Computed values

formula	system	functional	remark	result
amorphous mixed oxide of indium, gallium and zinc in the atomic proportions 3:1:2	O atom (bonded to 3 Zn at 1.86 to 1.96 Å), defect-free, quenched sample 7	r2SCAN with semicore states	such values missed their lab check; a learned potential made the glass	nuclear quadrupole coupling constant C_Q of ¹⁷O 4.68 MHz
amorphous ternary oxide containing indium and gallium in a mole ratio of 1 to 2	H atom (neighbours Ga at 2.11 Å (which has 4 O); nearest O at 2.28 and 2.28 Å) with the most spin in its sphere at interstitial H (charge 0; as H on metal; nearest metals Ga at 2.1 Å, Ga at 2.5 Å, In at 2.5 Å, Ga at 2.6 Å and Ga at 3.1 Å)	LAK on r2SCAN geometries	a learned potential made the glass; this form is never the stable one in HSE06	atomic s spin population ρ_s in the PAW sphere 0.330 electrons
polar o-phase (Pca21) HfO2 (011) film with 8 layers of metal ions and vacuum on both sides	polar axis c, with 1 × (3 O replaced by 2 N) on each face per 37 Å² cell	one-shot HSE06 on r2SCAN+rVV10 orbitals and geometries	this method missed its lab check; the k-mesh can miss a band edge	ionisation energy from the bulk band edge (polarisation's positive face) 6.57 eV; ionisation potential from the bulk valence band maximum at the negatively polarised face 7.73 eV
imidazole adsorbed on bare Mo(110)	coverage 0.89 per nm², intact	vdW-DF2	-	shortest C_ads–Mo_surf bond distance 2.25 Å
germanium–xenon neutral-atom pair in isolation	lowest electronic state found, spin-unrestricted	scalar-relativistic r2SCAN	-	net number of unpaired electrons at 0.3 Å 2; net number of unpaired electrons at 0.45 Å 4; net number of unpaired electrons at 0.5 Å 4; net number of unpaired electrons at 0.6 Å 4; net number of unpaired electrons at 0.7 Å 2; net number of unpaired electrons at 0.8 Å 2
O2_Te defect in free-standing single-layer 2H-MoTe2	-	rev-vdW-DF2	not checked against measurements	defect formation energy in the neutral charge state, with chemical potentials set by O2 gas and solid Te -2.87 eV
amorphous mixed oxide of indium, gallium and zinc in the atomic proportions 2:2:1	O atom (bonded to 2 Ga and 1 Zn; 2.48 Å from the defect) at interstitial H (charge -1; as a hydroxyl; nearest metals Ga at 2.3 Å, In at 2.4 Å, In at 2.4 Å, Zn at 2.5 Å and Ga at 2.5 Å)	DFT (r2SCAN)	such values missed their lab check; a learned potential made the glass; it may ionize in a larger cell; metals trap two of the electrons, and in HSE06 such forms are almost never as stable as charge +1	nuclear quadrupole coupling constant C_Q of ¹⁷O 5.48 MHz; EFG asymmetry parameter η 0.45
bare Cu(111)	reaction Hf(OiPr)4 → Hf(OiPr)3* + OiPr* (Hf(OiPr)4 = tetraisopropoxohafnium) at a full inhibitor layer of acetylacetone (enol) (bound by Hacac → C5H7O2* + ½ H2; 2.7 per nm²), 1.48 nm² cell	r2SCAN+rVV10	an unconfirmed saddle; the inhibitors move aside, over an unknown barrier	Bader charge of the reacting Cu atom at the transition state 0.25 e; Bader charge of the reacting Hf atom at the transition state 2.71 e; Bader charge of the reacting O atom at the transition state -1.13 e